Computed values

* MoFe2 Laves phase (P63/mmc), (10-11) surface, ending in half a plane of Fe over 2 Fe: r²SCAN sphere-integrated magnetisation of the outermost iron atoms 3.04 Bohr magnetons
* EuRu2Si2 (I4/mmm), (001) surface, ending in half a plane of Eu over Si: r²SCAN sphere-integrated magnetisation of the outermost europium atoms 6.84 Bohr magnetons
* CrSb2 (Pnnm, orthorhombic), (101) face, Sb-terminated, with Cr beneath: r²SCAN sphere-integrated magnetisation of the outermost chromium atoms 3.44 Bohr magnetons
* Fe3YBa2O8 (P4/mmm, tetragonal), (102) face, terminated by a half layer of FeO, with Ba beneath: r2SCAN+U sphere-integrated magnetisation of the outermost iron atoms 3.38 Bohr magnetons
* CoAg6F12 (R-3, rhombohedral), (11-20) face, Ag-terminated, with F beneath: r²SCAN sphere-integrated magnetisation of the outermost silver atoms 0.09 Bohr magnetons
* PtNi (I4_1/amd, tetragonal), (112) face, PtNi-terminated, with PtNi beneath: r²SCAN sphere-integrated magnetisation of the outermost platinum atoms 0.36 Bohr magnetons, sphere-integrated magnetisation of the outermost nickel atoms 1.05 Bohr magnetons
* monoclinic V2MnO6, (10-1) face, O-terminated, with O and VO beneath: r2SCAN+U sphere-integrated magnetisation of the outermost manganese atoms 4.13 Bohr magnetons
* GeVTe6 (C2/m, monoclinic), (20-1) face, Te-terminated, with Te and Te beneath: r2SCAN+rVV10 sphere-integrated magnetisation of the outermost vanadium atoms 1.41 Bohr magnetons
* Cu2LaO4 (I4_1/a, tetragonal), (001) face, terminated by a half layer of Cu, with 2 O beneath: r²SCAN sphere-integrated magnetisation of the outermost copper atoms 0.56 Bohr magnetons
* Gd2Ti4O11 (C2/c), (001) surface, ending in 2 O over GdTiO: r²SCAN sphere-integrated magnetisation of the outermost gadolinium atoms 6.82 Bohr magnetons
* C14H16CuN6S2 (Cmc21), (010) surface, ending in N over 2 H: r2SCAN+rVV10 sphere-integrated magnetisation of the outermost copper atoms 0.65 Bohr magnetons
* V2Y2O7 (P-1, triclinic), (010) face, O-terminated, with YO beneath: r2SCAN+U sphere-integrated magnetisation of the outermost vanadium atoms 0.74 Bohr magnetons
* RuSr3LiO6 (R-3c, rhombohedral), (10-11) face, terminated by a half layer of LiSr, with O beneath: r²SCAN sphere-integrated magnetisation of the outermost ruthenium atoms 1.35 Bohr magnetons
* double perovskite OsBa2LiO6, (111) face, terminated by a half layer of Li, with BaO3 beneath: r²SCAN sphere-integrated magnetisation of the outermost osmium atoms 0.39 Bohr magnetons
* Fe3UB2 (P6/mmm, hexagonal), (11-20) face, terminated by a half layer of Fe, with UFeB2 beneath: r²SCAN sphere-integrated magnetisation of the outermost iron atoms 2.55 Bohr magnetons, sphere-integrated magnetisation of the outermost uranium atoms 2.21 Bohr magnetons
* Co2LaAsN (Cmcm, orthorhombic), (112) face, Co-terminated, with As beneath: r²SCAN sphere-integrated magnetisation of the outermost cobalt atoms 1.55 Bohr magnetons
* Cr3NaO8 (C2/m, monoclinic), (112) face, O-terminated, with O beneath: r2SCAN+U sphere-integrated magnetisation of the outermost chromium atoms 0.03 Bohr magnetons
* Ca2VO3 (P-3m1), (10-12) surface, ending in Ca2VO3 over Ca2VO3: r2SCAN+U sphere-integrated magnetisation of the outermost vanadium atoms 2.17 Bohr magnetons
* Sr3CuPtO6 (C2/c), (001) surface, ending in half a plane of O over half a plane of Pt, O, half a plane of O and Sr: r²SCAN sphere-integrated magnetisation of the outermost copper atoms 0.47 Bohr magnetons
* MnCo3Al2 (P-3m1), (10-11) surface, ending in half a plane of Mn2Al over 3 Co: r²SCAN sphere-integrated magnetisation of the outermost manganese atoms 3.82 Bohr magnetons
* V2Co2BaO8 (I4_1/acd, tetragonal), (112) face, terminated by a half layer of O, with O, a half layer of Ba2O2, V, Co, a half layer of O and O beneath: r2SCAN+U sphere-integrated magnetisation of the outermost cobalt atoms 2.46 Bohr magnetons
* KV4O8 (I4/m), (100) surface, ending in half a plane of K over O: r²SCAN sphere-integrated magnetisation of the outermost vanadium atoms 0.90 Bohr magnetons
* Ir5Mn (P2/m, monoclinic), (10-1) face, terminated by a half layer of Mn, with Ir beneath: r²SCAN sphere-integrated magnetisation of the outermost manganese atoms 3.94 Bohr magnetons
* CoLa2Si3 (P6/mmm, hexagonal), (20-21) face, CoSi3-terminated, with 4 La beneath: r²SCAN sphere-integrated magnetisation of the outermost cobalt atoms 0.75 Bohr magnetons
* Fe2HfSi2 (Pbcm, orthorhombic), (010) face, Fe-terminated, with Si beneath: r²SCAN sphere-integrated magnetisation of the outermost iron atoms 2.35 Bohr magnetons
* FeTbO3 (Pnma, orthorhombic), (001) face, terminated by 2 O, with O beneath: r2SCAN+U (remark: 4f moments left out) sphere-integrated magnetisation of the outermost iron atoms 3.79 Bohr magnetons
* Nb2Rb3Br9 (P6_3/mmc, hexagonal), (10-10) face, Br-terminated, with a half layer of Rb and 4 Br beneath: r2SCAN+rVV10 sphere-integrated magnetisation of the outermost niobium atoms 0.60 Bohr magnetons
* Ba3CrS5 (P63/mcm), (10-10) surface, ending in Ba over S: r²SCAN sphere-integrated magnetisation of the outermost chromium atoms 2.72 Bohr magnetons
* CuSeO4·5H2O (P-1, triclinic), (01-1) face, terminated by O (out of O2H), with H, OH, OH (out of O2H) and OH beneath: r2SCAN+rVV10 sphere-integrated magnetisation of the outermost copper atoms 0.74 Bohr magnetons
* MoLaO4 (Cmcm, orthorhombic), (110) face, terminated by 2 O, with Mo beneath: r2SCAN+U sphere-integrated magnetisation of the outermost molybdenum atoms 0.40 Bohr magnetons
* FeNiP (P-62m), (10-10) surface, ending in Fe over P: r²SCAN sphere-integrated magnetisation of the outermost iron atoms 2.63 Bohr magnetons
* LaCrS3 (Pnma), (001) surface, ending in S over La: r²SCAN sphere-integrated magnetisation of the outermost chromium atoms 2.75 Bohr magnetons